First-principles data

Q: What does r2SCAN meta-GGA give for ScOs2 (space group P63/mmc, #194)?
A: The volume per atom is 16.5 Å³ per atom.

In experiments on CuAlSe2 (chalcopyrite, I-42d), the electronic permittivity is 6.3 (from refractive index squared).
Task: estimate the r2SCAN meta-GGA result for CuAu-ordered CuAlSe2 (space group P-4m2, #115).
Answer: electronic part of the relative permittivity at the r²SCAN level 6.90

Q: What does r2SCAN meta-GGA give for In3GeO6 (space group R-3, #148)?
A: The phonon-limited resistivity at 300 K along the most conductive direction (r2SCAN) is 21.66 μΩ-cm, the resistivity anisotropy ρ_max/ρ_min (r2SCAN) is 1.08, the electron-phonon resistivity at 77 K in the Ziman approximation is 1.56 μΩ-cm, the temperature coefficient of the phonon-limited resistivity at 300 K in r2SCAN is 0.462 % per K, the r2SCAN Drude scattering time τ at 300 K is 17.6 fs and the ħω_p (r²SCAN) is 3.54 eV.

Q: What does r2SCAN+rVV10 give for CsGa3S5 (space group P21/c, #14)?
A: The calculated Kane energy parameter of the lowest vertical band-to-band transition is 0.00 eV.